Calculated properties

According to r2SCAN, an O atom (neighbours Ga at 1.82 Å (which has 4 O), Zn at 1.92 Å (4 O), Zn at 1.98 Å (3 O); 2.96 Å from the defect) at interstitial H (charge -1; as H on metal; nearest metals Zn at 1.6 Å, Zn at 1.7 Å, Ga at 2.7 Å, Zn at 3.1 Å and In at 3.1 Å) in reduced-density amorphous InGaZnO4 (ρ = 5.24 g cm⁻³) (remark: such values missed their lab check; a learned potential made the glass; usually not the lowest form at this charge) has a quadrupole coupling C_Q of ¹⁷O of 3.73 MHz and a field-gradient asymmetry η of 0.67.